Relaxed structures from a DFT study of a Ga vacancy near the interface of pseudomorphic Al0.25Ga0.75N on GaN(0001)

They can include metastable forms and reference structures, such as a clean host or a free molecule. Learned potentials proposed many of the starting structures, and made any amorphous part.

A periodic cell (Al20Ga139N160, charge +3), relaxed in r2SCAN:
319
Lattice="12.7344 0 0 0 11.0283 0 0 0 25.7721" pbc="T T T"
N 3.204 1.849 0.601
N 1.632 4.571 0.598
N 0.016 1.832 0.707
N 6.389 1.825 0.719
N 9.569 1.829 0.665
N 4.782 4.572 0.656
N 7.976 4.585 0.716
N 11.163 4.588 0.71
N 0.016 7.342 0.66
N 3.195 7.346 0.708
N 6.377 7.339 0.662
N 9.564 7.344 0.712
N 1.609 10.105 0.704
N 4.785 10.097 0.713
N 7.973 10.095 0.712
N 11.156 10.099 0.71
Ga 1.624 0.922 1.335
Ga 4.784 0.917 1.338
Ga 0.031 3.673 1.334
Ga 3.202 3.659 1.33
Ga 1.602 6.412 1.323
Ga 4.795 6.417 1.338
Ga 7.984 0.907 1.359
Ga 11.149 0.912 1.357
Ga 6.381 3.664 1.352
Ga 9.565 3.656 1.359
Ga 7.966 6.428 1.356
Ga 11.158 6.432 1.358
Ga 0.016 9.18 1.355
Ga 3.196 9.185 1.368
Ga 6.38 9.172 1.356
Ga 9.562 9.181 1.367
N 1.61 0.917 3.277
N 4.779 0.915 3.281
N 7.973 0.912 3.298
N 11.154 0.914 3.295
N 0.02 3.674 3.274
N 3.192 3.668 3.269
N 6.374 3.672 3.29
N 9.564 3.667 3.297
N 1.6 6.417 3.267
N 4.786 6.421 3.279
N 7.967 6.428 3.296
N 11.155 6.428 3.294
N 0.013 9.181 3.292
N 3.192 9.181 3.3
N 6.376 9.18 3.296
N 9.562 9.184 3.304
Ga 0.015 1.835 3.932
Ga 3.195 1.834 3.941
Ga 6.375 1.831 3.936
Ga 1.605 4.587 3.938
Ga 4.783 4.587 3.938
Ga 7.968 4.589 3.941
Ga 11.157 4.588 3.937
Ga 0.014 7.343 3.94
Ga 3.192 7.339 3.932
Ga 6.374 7.344 3.944
Ga 9.56 7.345 3.946
Ga 1.602 10.106 3.94
Ga 4.785 10.104 3.94
Ga 7.967 10.102 3.946
Ga 11.154 10.102 3.945
Ga 9.562 1.831 3.95
N 0.008 1.836 5.881
N 3.189 1.837 5.886
N 6.371 1.834 5.885
N 9.557 1.834 5.894
N 1.599 4.591 5.883
N 4.778 4.59 5.884
N 7.964 4.59 5.888
N 11.152 4.59 5.885
N 0.009 7.347 5.886
N 3.187 7.346 5.881
N 6.37 7.347 5.89
N 9.557 7.347 5.892
N 1.597 10.108 5.886
N 4.78 10.107 5.887
N 7.964 10.104 5.892
N 11.15 10.105 5.891
Ga 1.597 0.917 6.53
Ga 4.78 0.916 6.53
Ga 7.963 0.915 6.53
Ga 11.151 0.916 6.53
Ga 0.007 3.672 6.531
Ga 3.188 3.673 6.532
Ga 6.371 3.672 6.529
Ga 9.557 3.673 6.53
Ga 1.598 6.428 6.531
Ga 4.778 6.428 6.53
Ga 7.963 6.429 6.53
Ga 11.149 6.428 6.53
Ga 0.006 9.186 6.53
Ga 3.188 9.185 6.527
Ga 6.371 9.186 6.53
Ga 9.556 9.187 6.533
N 1.592 0.919 8.483
N 4.775 0.918 8.483
N 7.959 0.918 8.483
N 11.145 0.919 8.483
N 0.002 3.675 8.486
N 3.183 3.676 8.485
N 6.366 3.675 8.485
N 9.552 3.676 8.483
N 1.593 6.431 8.485
N 4.774 6.431 8.484
N 7.959 6.432 8.482
N 11.144 6.431 8.484
N 0.001 9.188 8.483
N 3.184 9.188 8.483
N 6.367 9.189 8.483
N 9.551 9.189 8.487
Ga 0 1.837 9.12
Ga 3.184 1.838 9.118
Ga 6.367 1.836 9.117
Ga 9.55 1.837 9.115
Ga 1.593 4.595 9.122
Ga 4.774 4.595 9.12
Ga 7.959 4.595 9.117
Ga 11.142 4.594 9.12
Ga 9.55 7.35 9.117
Ga 0.001 7.351 9.117
Ga 3.183 7.351 9.12
Ga 6.367 7.352 9.115
Ga 1.592 10.109 9.116
Ga 4.776 10.109 9.117
Ga 7.957 10.109 9.118
Ga 11.144 10.109 9.117
N 3.18 1.841 11.078
N 6.363 1.837 11.077
N 9.545 1.839 11.074
N 12.73 1.839 11.083
N 1.589 4.599 11.088
N 4.767 4.597 11.083
N 7.955 4.598 11.077
N 11.136 4.597 11.083
N 3.178 7.353 11.084
N 6.362 7.354 11.073
N 9.544 7.351 11.078
N 12.731 7.354 11.078
N 1.587 10.113 11.078
N 4.773 10.112 11.079
N 7.951 10.112 11.079
N 11.14 10.112 11.078
Ga 1.589 0.921 11.705
Ga 4.772 0.921 11.707
Ga 7.954 0.921 11.709
Ga 11.134 0.922 11.706
Ga 3.178 3.676 11.711
Ga 6.364 3.675 11.695
Ga 9.542 3.675 11.706
Ga 12.728 3.678 11.701
Ga 1.586 6.438 11.711
Ga 4.774 6.438 11.705
Ga 7.95 6.435 11.708
Ga 11.136 6.437 11.704
Ga 3.18 9.196 11.698
Ga 6.362 9.19 11.709
Ga 9.544 9.192 11.695
Ga 12.73 9.194 11.705
N 1.614 0.94 13.677
N 4.739 0.941 13.679
N 7.977 0.941 13.681
N 11.101 0.942 13.678
N 3.171 3.647 13.695
N 9.535 3.644 13.677
N 6.358 3.677 13.653
N 12.724 3.68 13.672
N 1.553 6.457 13.697
N 4.799 6.457 13.677
N 7.915 6.453 13.68
N 11.161 6.457 13.676
N 3.176 9.2 13.661
N 6.356 9.158 13.682
N 9.54 9.194 13.652
N 12.727 9.165 13.678
Al 3.177 1.833 14.26
Ga 6.357 1.842 14.287
Al 9.537 1.842 14.266
Ga 12.725 1.831 14.273
Ga 1.579 4.601 14.276
Ga 4.776 4.604 14.266
Ga 7.944 4.599 14.282
Ga 11.119 4.604 14.267
Ga 3.186 7.364 14.271
Al 6.357 7.357 14.273
Ga 9.535 7.358 14.275
Al 12.716 7.365 14.258
Ga 1.583 10.117 14.282
Ga 4.771 10.118 14.285
Ga 7.948 10.113 14.279
Ga 11.129 10.113 14.274
N 3.176 1.834 16.17
N 9.535 1.843 16.173
N 4.801 4.587 16.243
N 11.141 4.587 16.243
N 6.346 7.354 16.184
N 9.531 7.392 16.246
N 12.708 7.374 16.168
N 7.973 10.094 16.249
N 11.095 10.096 16.247
N 6.351 1.882 16.266
N 12.725 1.866 16.254
N 1.541 4.589 16.308
N 7.903 4.581 16.258
N 3.187 7.405 16.255
N 1.614 10.109 16.262
N 4.738 10.108 16.262
Ga 7.95 0.921 16.836
Ga 11.114 0.921 16.828
Ga 3.208 3.656 16.768
Ga 9.519 3.671 16.833
Al 12.675 3.662 16.783
Ga 4.773 6.433 16.849
Ga 7.936 6.441 16.839
Ga 11.122 6.448 16.826
Ga 1.571 6.5 16.77
Al 3.179 9.212 16.837
Ga 6.356 9.187 16.844
Al 9.533 9.193 16.83
Ga 12.719 9.21 16.834
Ga 1.597 0.935 16.853
Ga 4.761 0.931 16.859
Al 6.349 3.681 16.852
N 12.684 3.676 18.728
N 3.175 9.207 18.742
N 9.537 9.191 18.732
N 7.979 0.934 18.806
N 11.099 0.945 18.801
N 9.518 3.643 18.808
N 3.158 3.658 18.782
N 6.313 3.684 18.772
N 4.778 6.421 18.846
N 1.542 6.49 18.803
N 7.902 6.455 18.81
N 11.16 6.463 18.802
N 6.343 9.147 18.818
N 0 9.176 18.81
N 1.645 0.982 18.855
N 4.71 0.973 18.851
Ga 1.56 4.618 18.922
Ga 6.369 1.841 19.411
Al 9.533 1.838 19.394
Ga 12.717 1.835 19.379
Ga 4.72 4.566 19.448
Ga 7.916 4.599 19.398
Ga 11.096 4.614 19.377
Al 6.343 7.343 19.412
Ga 3.185 7.383 19.38
Ga 9.523 7.364 19.396
Al 12.703 7.378 19.379
Ga 1.598 10.134 19.402
Ga 4.765 10.127 19.402
Ga 7.949 10.1 19.4
Ga 11.117 10.11 19.381
Al 3.186 1.915 19.452
N 9.552 1.835 21.292
N 12.73 1.87 21.343
N 11.129 4.595 21.345
N 6.302 7.296 21.307
N 12.712 7.375 21.28
N 11.094 10.079 21.349
N 6.41 1.849 21.368
N 3.286 2.14 21.447
N 7.849 4.572 21.363
N 3.188 7.423 21.35
N 9.527 7.373 21.36
N 4.745 10.139 21.364
N 7.981 10.058 21.362
N 1.653 10.173 21.373
N 4.606 4.35 21.511
Ga 7.981 0.883 21.981
Ga 11.096 0.877 21.974
Ga 1.622 1.02 22.004
Ga 4.835 0.954 22.009
N 3.315 3.601 22.022
Al 6.354 3.6 22.015
Ga 9.457 3.659 21.973
Ga 4.721 6.385 22.007
Ga 7.923 6.428 21.982
Ga 11.115 6.452 21.987
Ga 6.353 9.163 21.976
Al 9.535 9.167 21.974
Al 3.212 9.263 21.98
Ga 12.727 9.268 21.975
Al 12.377 3.491 22.077
Ga 1.576 6.809 22.067
N 3.287 3.578 23.601
N 0.013 3.667 23.84
N 1.647 0.94 23.923
N 4.788 0.908 23.934
N 8.022 0.918 23.926
N 11.13 0.932 23.916
N 6.411 3.643 23.878
N 9.573 3.627 23.915
N 1.57 6.444 23.9
N 4.814 6.432 23.926
N 7.933 6.437 23.926
N 11.185 6.45 23.921
N 0.018 9.143 23.913
N 6.379 9.128 23.921
N 3.196 9.179 23.857
N 9.565 9.178 23.858
Ga 1.642 4.559 24.418
Al 3.234 1.796 24.486
Ga 4.835 4.57 24.491
Ga 9.548 7.354 24.549
Ga 1.613 10.097 24.545
Ga 7.976 10.089 24.546
Ga 11.142 10.093 24.549
Ga 0.018 1.807 24.565
Ga 6.41 1.814 24.566
Al 9.567 1.825 24.554
Ga 7.979 4.586 24.557
Ga 11.138 4.61 24.564
Al 6.385 7.339 24.551
Ga 3.223 7.362 24.566
Al 12.718 7.353 24.564
Ga 4.799 10.082 24.554

A periodic cell (Al20Ga139N160, charge +3), relaxed in r2SCAN:
319
Lattice="12.7344 0 0 0 11.0283 0 0 0 25.7721" pbc="T T T"
N 3.183 1.824 0.617
N 1.617 4.56 0.609
N 0.001 1.818 0.72
N 6.374 1.826 0.72
N 9.557 1.824 0.668
N 4.782 4.578 0.682
N 7.965 4.581 0.706
N 11.152 4.58 0.716
N 0.011 7.326 0.659
N 3.188 7.336 0.709
N 6.373 7.34 0.658
N 9.558 7.34 0.708
N 1.596 10.082 0.718
N 4.775 10.089 0.719
N 7.967 10.096 0.711
N 11.149 10.088 0.712
Ga 4.779 0.905 1.349
Ga 3.187 3.643 1.323
Ga 0.011 3.658 1.346
Ga 1.595 6.408 1.333
Ga 1.597 0.899 1.353
Ga 7.975 0.904 1.361
Ga 11.132 0.9 1.365
Ga 6.393 3.648 1.376
Ga 9.557 3.65 1.363
Ga 4.789 6.443 1.364
Ga 7.962 6.426 1.355
Ga 11.148 6.424 1.36
Ga 0.001 9.162 1.363
Ga 3.188 9.176 1.377
Ga 6.378 9.174 1.36
Ga 9.554 9.175 1.367
N 1.602 0.909 3.287
N 4.774 0.911 3.287
N 7.965 0.911 3.299
N 11.146 0.908 3.3
N 0.014 3.668 3.281
N 3.189 3.663 3.26
N 6.371 3.668 3.301
N 9.557 3.664 3.298
N 1.596 6.412 3.272
N 4.782 6.421 3.291
N 7.962 6.425 3.294
N 11.15 6.424 3.295
N 0.005 9.173 3.298
N 3.187 9.175 3.307
N 6.372 9.178 3.298
N 9.556 9.18 3.304
Ga 0.006 1.828 3.941
Ga 3.188 1.829 3.944
Ga 6.371 1.825 3.947
Ga 1.601 4.582 3.941
Ga 4.777 4.584 3.943
Ga 7.967 4.589 3.95
Ga 11.151 4.585 3.942
Ga 0.008 7.337 3.947
Ga 3.185 7.337 3.945
Ga 9.556 7.343 3.949
Ga 1.595 10.098 3.949
Ga 4.78 10.1 3.947
Ga 9.555 1.828 3.955
Ga 6.375 7.344 3.952
Ga 7.964 10.1 3.95
Ga 11.148 10.097 3.951
N 0.005 1.835 5.885
N 3.187 1.837 5.886
N 6.369 1.833 5.889
N 9.555 1.834 5.896
N 1.598 4.589 5.883
N 4.776 4.59 5.884
N 7.963 4.591 5.891
N 11.15 4.589 5.886
N 0.007 7.345 5.889
N 3.185 7.345 5.886
N 6.369 7.347 5.893
N 9.556 7.347 5.892
N 1.595 10.106 5.891
N 4.778 10.106 5.89
N 7.962 10.105 5.893
N 11.148 10.104 5.894
Ga 1.595 0.917 6.534
Ga 4.778 0.916 6.534
Ga 7.962 0.915 6.536
Ga 11.148 0.915 6.535
Ga 0.005 3.672 6.535
Ga 3.187 3.672 6.537
Ga 6.37 3.672 6.534
Ga 9.556 3.673 6.535
Ga 1.596 6.427 6.537
Ga 4.777 6.428 6.535
Ga 7.963 6.429 6.536
Ga 11.148 6.428 6.534
Ga 0.004 9.185 6.535
Ga 3.187 9.186 6.534
Ga 6.37 9.188 6.535
Ga 9.554 9.186 6.537
N 1.594 0.922 8.484
N 4.776 0.922 8.483
N 7.96 0.921 8.484
N 11.146 0.921 8.485
N 0.004 3.678 8.486
N 3.185 3.678 8.485
N 6.368 3.678 8.485
N 9.554 3.679 8.484
N 1.594 6.433 8.486
N 4.776 6.434 8.484
N 7.961 6.435 8.484
N 11.146 6.434 8.484
N 0.003 9.191 8.485
N 3.185 9.191 8.485
N 6.368 9.193 8.483
N 9.553 9.192 8.487
Ga 0.002 1.84 9.124
Ga 3.185 1.841 9.121
Ga 6.369 1.839 9.12
Ga 9.553 1.84 9.118
Ga 1.595 4.597 9.126
Ga 4.776 4.598 9.123
Ga 7.962 4.598 9.12
Ga 11.145 4.597 9.123
Ga 0.003 7.354 9.121
Ga 3.185 7.353 9.123
Ga 6.369 7.356 9.118
Ga 9.553 7.353 9.12
Ga 1.593 10.112 9.12
Ga 4.778 10.112 9.12
Ga 7.959 10.113 9.121
Ga 11.146 10.112 9.121
N 0 1.845 11.083
N 3.184 1.848 11.077
N 6.367 1.843 11.076
N 9.55 1.845 11.072
N 1.594 4.604 11.086
N 4.772 4.604 11.081
N 7.961 4.604 11.075
N 11.143 4.603 11.082
N 0.002 7.36 11.078
N 3.182 7.359 11.083
N 6.368 7.362 11.071
N 9.551 7.357 11.076
N 1.59 10.12 11.078
N 4.777 10.12 11.077
N 7.956 10.119 11.078
N 11.145 10.118 11.078
Ga 1.594 0.928 11.71
Ga 4.775 0.928 11.709
Ga 7.959 0.928 11.71
Ga 11.139 0.928 11.709
Ga 0.001 3.684 11.705
Ga 3.184 3.683 11.714
Ga 6.369 3.682 11.696
Ga 9.549 3.681 11.707
Ga 1.591 6.442 11.714
Ga 4.779 6.444 11.705
Ga 7.957 6.442 11.706
Ga 11.142 6.443 11.707
Ga 0.001 9.2 11.708
Ga 3.185 9.203 11.699
Ga 6.366 9.198 11.709
Ga 9.549 9.199 11.697
N 6.367 3.686 13.649
N 11.109 0.95 13.678
N 1.622 0.95 13.679
N 4.743 0.952 13.675
N 7.985 0.951 13.676
N 0.001 3.689 13.671
N 3.181 3.656 13.691
N 9.548 3.653 13.673
N 1.561 6.463 13.693
N 4.808 6.468 13.671
N 7.926 6.465 13.671
N 11.17 6.465 13.675
N 0 9.172 13.677
N 3.183 9.211 13.656
N 6.363 9.172 13.676
N 9.547 9.204 13.65
Al 3.184 1.846 14.265
Ga 12.732 1.841 14.277
Ga 6.363 1.851 14.284
Al 9.545 1.851 14.266
Ga 1.591 4.608 14.283
Ga 4.785 4.614 14.267
Ga 7.957 4.61 14.275
Ga 11.132 4.611 14.27
Ga 3.193 7.375 14.267
Al 6.369 7.371 14.265
Ga 9.544 7.367 14.275
Al 12.726 7.372 14.258
Ga 1.591 10.126 14.283
Ga 4.777 10.131 14.285
Ga 7.956 10.125 14.278
Ga 11.136 10.121 14.275
N 3.181 1.849 16.175
N 9.543 1.855 16.17
N 4.818 4.604 16.234
N 7.925 4.597 16.24
N 11.161 4.595 16.243
N 3.193 7.422 16.239
N 6.368 7.377 16.166
N 9.546 7.404 16.242
N 12.721 7.38 16.167
N 7.985 10.11 16.245
N 11.104 10.106 16.245
N 6.355 1.89 16.256
N 12.732 1.876 16.255
N 1.561 4.597 16.309
N 1.62 10.119 16.26
N 4.744 10.126 16.259
Ga 7.954 0.938 16.836
Ga 11.119 0.931 16.827
Ga 3.235 3.672 16.79
Al 6.372 3.695 16.835
Ga 9.534 3.684 16.83
Al 12.697 3.673 16.791
Ga 1.588 6.508 16.77
Ga 4.791 6.461 16.831
Ga 7.947 6.455 16.833
Ga 11.135 6.456 16.825
Al 3.189 9.224 16.833
Ga 6.366 9.206 16.838
Al 9.54 9.204 16.828
Ga 12.726 9.214 16.83
Ga 1.603 0.945 16.852
Ga 4.764 0.949 16.866
N 6.365 3.695 18.724
N 12.717 3.681 18.738
N 3.184 9.225 18.737
N 9.541 9.203 18.73
N 11.099 0.949 18.801
N 7.978 0.958 18.805
N 3.204 3.678 18.803
N 9.548 3.654 18.802
N 1.564 6.499 18.801
N 4.81 6.487 18.787
N 7.92 6.473 18.801
N 11.175 6.467 18.801
N 0 9.173 18.806
N 6.355 9.189 18.807
N 1.637 0.98 18.855
N 4.699 0.999 18.868
Ga 1.602 4.625 18.935
Ga 12.716 1.835 19.38
Ga 6.364 1.879 19.403
Al 9.536 1.852 19.388
Ga 7.941 4.612 19.392
Ga 11.124 4.616 19.374
Ga 3.216 7.394 19.368
Al 6.367 7.385 19.398
Ga 9.538 7.373 19.391
Al 12.72 7.373 19.373
Ga 1.599 10.124 19.386
Ga 4.769 10.15 19.401
Ga 7.958 10.128 19.396
Ga 11.121 10.113 19.377
Al 3.161 1.931 19.456
Ga 4.809 4.639 19.46
N 9.544 1.844 21.289
N 4.907 4.65 21.335
N 11.185 4.582 21.346
N 12.731 7.341 21.279
N 3.222 7.44 21.343
N 6.375 7.407 21.292
N 11.095 10.069 21.349
N 12.701 1.823 21.355
N 6.363 1.902 21.372
N 7.946 4.591 21.359
N 9.559 7.385 21.359
N 1.628 10.088 21.362
N 7.997 10.111 21.362
N 4.738 10.164 21.371
N 3.112 2.018 21.501
Al 6.347 3.716 21.937
Ga 4.815 6.409 21.933
Ga 1.504 0.854 22.022
Ga 7.953 0.931 21.969
Ga 11.064 0.865 21.971
Ga 4.815 0.965 22.026
Ga 9.501 3.666 21.961
Ga 7.941 6.449 21.952
Ga 11.13 6.435 21.978
Ga 1.62 6.8 22.045
Al 3.223 9.247 21.974
Ga 6.375 9.215 21.962
Al 9.53 9.178 21.966
Ga 12.702 9.21 21.967
Al 12.425 3.468 22.074
N 2.743 3.211 22.187
N 2.889 3.267 23.458
N 1.58 0.852 23.941
N 7.997 0.936 23.924
N 11.099 0.913 23.92
N 9.562 3.616 23.915
N 12.698 3.637 23.863
N 6.386 3.652 23.852
N 1.573 6.422 23.889
N 7.929 6.441 23.917
N 11.175 6.43 23.921
N 4.827 6.473 23.91
N 12.726 9.106 23.912
N 3.188 9.166 23.861
N 6.382 9.154 23.918
N 9.55 9.177 23.857
N 4.774 0.896 23.951
Ga 1.545 4.566 24.45
Al 3.18 1.649 24.531
Ga 8 4.591 24.539
Al 6.407 7.381 24.541
Ga 9.546 7.353 24.54
Ga 7.973 10.107 24.542
Ga 11.127 10.078 24.549
Ga 6.387 1.824 24.562
Al 9.547 1.819 24.555
Ga 12.713 1.777 24.579
Ga 11.113 4.595 24.568
Ga 5.056 4.736 24.595
Al 12.705 7.327 24.559
Ga 3.221 7.351 24.562
Ga 1.581 10.028 24.563
Ga 4.796 10.064 24.558

A periodic cell (Al20Ga139N160, charge +3), relaxed in r2SCAN:
319
Lattice="12.7344 0 0 0 11.0283 0 0 0 25.7721" pbc="T T T"
N -0.001 1.834 0.719
N 3.185 1.826 0.676
N 6.371 1.835 0.721
N 9.552 1.834 0.673
N 1.587 4.593 0.715
N 4.784 4.594 0.717
N 7.962 4.591 0.716
N 11.143 4.591 0.716
N -0.001 7.35 0.67
N 3.186 7.353 0.717
N 6.372 7.35 0.67
N 9.553 7.35 0.714
N 1.593 10.102 0.718
N 4.777 10.102 0.718
N 7.964 10.105 0.718
N 11.141 10.105 0.717
Ga 1.592 0.913 1.338
Ga 4.779 0.914 1.339
Ga 7.97 0.916 1.342
Ga 11.135 0.915 1.341
Ga 3.186 3.665 1.323
Ga 6.376 3.671 1.347
Ga 9.553 3.665 1.339
Ga 12.729 3.67 1.345
Ga 1.587 6.439 1.333
Ga 4.785 6.44 1.335
Ga 7.958 6.433 1.339
Ga 11.149 6.433 1.338
Ga -0.001 9.18 1.339
Ga 6.373 9.181 1.34
Ga 3.186 9.189 1.352
Ga 9.553 9.185 1.351
N 1.594 0.918 3.295
N 4.772 0.918 3.295
N 7.96 0.917 3.297
N 11.14 0.917 3.297
N 0.001 3.674 3.299
N 3.183 3.672 3.286
N 6.366 3.674 3.3
N 9.55 3.671 3.296
N 1.589 6.43 3.292
N 4.777 6.431 3.292
N 7.957 6.432 3.295
N 11.143 6.432 3.294
N -0.001 9.185 3.295
N 3.183 9.187 3.303
N 6.367 9.185 3.296
N 9.55 9.188 3.303
Ga 3.182 1.837 3.933
Ga 6.367 1.834 3.932
Ga 9.549 1.835 3.937
Ga 12.732 1.834 3.931
Ga 1.592 4.592 3.93
Ga 4.772 4.592 3.93
Ga 7.96 4.594 3.932
Ga 11.139 4.594 3.931
Ga 3.182 7.348 3.93
Ga 6.368 7.349 3.935
Ga 9.549 7.349 3.933
Ga 12.731 7.349 3.934
Ga 1.589 10.105 3.932
Ga 4.775 10.105 3.933
Ga 7.957 10.106 3.934
Ga 11.142 10.106 3.933
N 0.001 1.837 5.885
N 3.184 1.838 5.886
N 6.367 1.837 5.886
N 9.552 1.837 5.889
N 1.593 4.594 5.883
N 4.775 4.594 5.884
N 7.96 4.594 5.886
N 11.144 4.594 5.885
N 3.184 7.35 5.884
N 0.002 7.35 5.886
N 6.368 7.351 5.887
N 9.552 7.35 5.887
N 1.592 10.109 5.885
N 4.777 10.109 5.886
N 7.96 10.108 5.887
N 11.144 10.108 5.887
Ga 1.594 0.918 6.526
Ga 4.778 0.918 6.526
Ga 7.961 0.917 6.527
Ga 11.145 0.917 6.526
Ga 0.003 3.675 6.526
Ga 3.186 3.675 6.526
Ga 6.37 3.675 6.526
Ga 9.553 3.675 6.526
Ga 1.595 6.431 6.526
Ga 4.778 6.431 6.526
Ga 7.962 6.432 6.526
Ga 11.145 6.431 6.526
Ga 0.002 9.189 6.526
Ga 3.186 9.189 6.525
Ga 6.37 9.189 6.527
Ga 9.553 9.188 6.527
N 1.589 0.92 8.476
N 4.773 0.92 8.476
N 7.956 0.92 8.477
N 11.141 0.92 8.477
N 3.182 3.677 8.476
N 6.365 3.677 8.479
N 9.549 3.677 8.477
N 12.733 3.677 8.479
N 1.59 6.433 8.476
N 4.773 6.434 8.476
N 7.957 6.434 8.477
N 11.141 6.433 8.477
N 3.182 9.191 8.478
N 6.365 9.191 8.477
N 9.549 9.191 8.48
N 12.732 9.191 8.477
Ga 3.18 1.839 9.118
Ga 6.363 1.837 9.12
Ga 9.547 1.838 9.118
Ga 12.731 1.837 9.12
Ga 1.589 4.596 9.12
Ga 4.771 4.596 9.12
Ga 7.957 4.596 9.12
Ga 11.138 4.596 9.12
Ga 3.18 7.351 9.119
Ga 6.364 7.352 9.118
Ga 9.547 7.351 9.12
Ga 12.731 7.352 9.118
Ga 1.587 10.11 9.119
Ga 4.773 10.11 9.12
Ga 7.954 10.11 9.12
Ga 11.14 10.11 9.12
N 3.181 1.841 11.065
N 6.365 1.838 11.071
N 9.549 1.841 11.066
N 12.732 1.838 11.07
N 1.592 4.599 11.07
N 4.771 4.599 11.07
N 7.959 4.599 11.071
N 11.138 4.599 11.071
N 3.181 7.353 11.069
N 6.365 7.355 11.066
N 9.549 7.352 11.071
N 12.732 7.355 11.065
N 1.587 10.114 11.07
N 4.775 10.114 11.07
N 7.955 10.113 11.071
N 11.142 10.113 11.071
Ga 1.593 0.922 11.715
Ga 4.773 0.923 11.715
Ga 7.96 0.922 11.715
Ga 11.14 0.922 11.715
Ga 0 3.679 11.704
Ga 3.183 3.677 11.714
Ga 6.367 3.679 11.704
Ga 9.55 3.677 11.716
Ga 1.59 6.437 11.715
Ga 4.777 6.437 11.715
Ga 7.957 6.437 11.716
Ga 11.144 6.437 11.716
Ga -0.001 9.191 11.715
Ga 3.183 9.193 11.703
Ga 6.367 9.191 11.715
Ga 9.55 9.192 11.705
N 6.364 3.681 13.647
N 12.73 3.681 13.647
N 3.18 9.196 13.646
N 9.547 9.194 13.648
N 1.619 0.941 13.67
N 4.741 0.941 13.67
N 7.986 0.94 13.67
N 11.108 0.94 13.67
N 3.18 3.645 13.669
N 9.547 3.645 13.671
N 1.558 6.456 13.669
N 4.803 6.456 13.669
N 7.925 6.455 13.671
N 11.169 6.455 13.67
N 6.363 9.159 13.671
N 12.73 9.159 13.67
Al 3.179 1.843 14.275
Ga 6.363 1.841 14.287
Al 9.547 1.841 14.277
Ga 12.729 1.841 14.286
Ga 1.588 4.6 14.287
Ga 4.771 4.6 14.287
Ga 7.955 4.599 14.289
Ga 11.138 4.599 14.289
Ga 3.18 7.357 14.286
Al 6.363 7.356 14.276
Ga 9.546 7.356 14.291
Al 12.73 7.356 14.276
Ga 1.588 10.113 14.288
Ga 4.771 10.114 14.288
Ga 7.955 10.113 14.29
Ga 11.138 10.113 14.29
N 3.18 1.846 16.17
N 9.547 1.842 16.17
N 6.365 1.877 16.241
N 12.729 1.878 16.24
N 1.558 4.583 16.242
N 4.801 4.583 16.242
N 7.925 4.582 16.245
N 11.169 4.582 16.244
N 3.181 7.396 16.24
N 6.365 7.358 16.17
N 9.548 7.391 16.245
N 12.73 7.358 16.17
N 1.619 10.098 16.244
N 4.742 10.098 16.244
N 7.987 10.096 16.245
N 11.108 10.095 16.245
Ga 1.592 0.929 16.841
Ga 4.767 0.929 16.842
Ga 7.962 0.926 16.848
Ga 11.133 0.926 16.848
Ga 3.18 3.678 16.844
Al 6.362 3.679 16.838
Ga 9.547 3.672 16.847
Al 12.731 3.679 16.837
Ga 1.585 6.444 16.842
Ga 4.777 6.444 16.843
Ga 7.95 6.441 16.848
Ga 11.146 6.441 16.848
Al 3.18 9.198 16.843
Ga 6.364 9.189 16.848
Al 9.548 9.194 16.845
Ga 12.732 9.188 16.848
N 6.363 3.676 18.731
N 12.727 3.676 18.729
N 3.181 9.203 18.739
N 9.547 9.191 18.738
N 1.616 0.946 18.799
N 4.742 0.948 18.801
N 7.987 0.94 18.806
N 11.104 0.939 18.806
N 9.546 3.64 18.806
N 3.178 3.654 18.812
N 1.561 6.465 18.795
N 4.801 6.463 18.798
N 7.922 6.455 18.808
N 11.174 6.455 18.808
N 6.363 9.159 18.807
N 12.732 9.158 18.807
Ga 6.365 1.848 19.409
Al 9.546 1.838 19.407
Ga 12.727 1.848 19.406
Al 3.177 1.851 19.405
Ga 1.581 4.601 19.413
Ga 4.773 4.6 19.417
Ga 7.946 4.595 19.404
Ga 11.145 4.594 19.404
Al 0 7.354 19.403
Ga 3.181 7.369 19.402
Al 6.362 7.356 19.404
Ga 9.548 7.36 19.407
Ga 1.594 10.117 19.407
Ga 4.767 10.118 19.408
Ga 7.962 10.108 19.408
Ga 11.133 10.107 19.407
N 3.181 1.66 21.262
N 9.549 1.833 21.301
N 1.361 4.693 21.306
N 5 4.688 21.309
N 6.379 7.373 21.301
N 12.73 7.363 21.301
N 6.377 1.869 21.372
N 12.724 1.869 21.37
N 7.938 4.58 21.365
N 11.153 4.58 21.366
N 3.187 7.405 21.368
N 9.551 7.389 21.369
N 1.615 10.085 21.37
N 4.753 10.092 21.37
N 7.997 10.09 21.369
N 11.105 10.087 21.368
Ga 1.584 0.937 21.988
Ga 4.783 0.939 21.989
Ga 7.969 0.915 21.976
Ga 11.13 0.916 21.975
Al 6.383 3.652 21.991
Ga 9.55 3.651 21.983
Al 12.714 3.655 21.989
Ga 4.775 6.45 21.982
Ga 7.956 6.436 21.974
Ga 11.148 6.436 21.973
Ga 1.604 6.451 21.983
Al 3.187 9.205 21.976
Ga 6.377 9.195 21.982
Al 9.55 9.187 21.976
Ga 12.728 9.195 21.982
N 1.616 0.927 23.938
N 4.751 0.928 23.939
N 7.995 0.935 23.934
N 11.106 0.935 23.933
N 9.55 3.629 23.935
N 6.376 3.667 23.879
N 12.724 3.668 23.877
N 7.926 6.449 23.93
N 11.177 6.449 23.93
N 1.558 6.461 23.935
N 4.813 6.461 23.935
N 6.372 9.149 23.934
N 12.73 9.149 23.934
N 3.184 9.191 23.871
N 9.55 9.187 23.869
N 3.184 3.636 24.129
Al 3.183 1.808 24.526
Ga 6.372 1.834 24.54
Al 9.55 1.832 24.546
Ga 12.729 1.834 24.538
Ga 1.577 4.597 24.5
Ga 4.789 4.597 24.504
Ga 7.96 4.592 24.536
Ga 11.14 4.592 24.535
Ga 3.185 7.358 24.535
Al 6.374 7.353 24.543
Ga 9.551 7.354 24.532
Al 12.729 7.352 24.542
Ga 1.592 10.097 24.536
Ga 4.776 10.098 24.537
Ga 7.966 10.104 24.536
Ga 11.135 10.104 24.536
